Simulation summary

## ScYB₄ (space group Pmmm, orthorhombic)
vdW-DF-C09 results
remark: doubtful: it includes the strain energy of another functional's geometry
energy relative to the composition-weighted average of ScB₂ and YB₂ in their P6/mmm forms: 29.18 meV per atom